Task: estimate the r2SCAN + T-matrix result for nickel substituting for silicon (Ni$_{\mathrm{Si}}$) in 4H-CSi in P6$_3$mc (4H polytype, hexagonal silicon site, q = -2, 2 unpaired spins) (remark: not checked against measurements; the defect's scattering is probably a little low; a charged defect's resonance can depend on the cell's size; leaves out scattering by the defect's spin or reorientation).
Answer: lowest resonant phonon-scattering frequency (sharp or broad, from the scattering phase shifts) 5.1 THz

Q: What does r2SCAN + T-matrix give for a substitutional cobalt impurity (Co$_{\mathrm{Si}}$) in diamond cubic Si in Fd$\bar{3}$m (charge state +1) (remark: not checked against measurements)?
A: The lowest resonant phonon-scattering frequency (sharp or broad, from the scattering phase shifts) is 3.4 THz.